First-principles data

Crystal	Case	Functional	Remark	Cl 2p3/2 binding energy (referenced to the vacuum level of the adsorbate-free surface, calibrated to one measured line) [eV]
Ge(100)(2×1) with 0.5 ML OH and 0.5 ML H paired on each dimer, with OH confined to one side of the row	Cl atom (in Cl3Hf; bonded to Hf; one of 3 alike) of the adsorbed product of the step O-H* + HfCl4 → O-HfCl3* + HCl, surface coverage 0.78 nm⁻²	r2SCAN ΔSCF on r2SCAN+rVV10 geometries	its lab check passed, but had no case like this; the product may have lower forms	202.93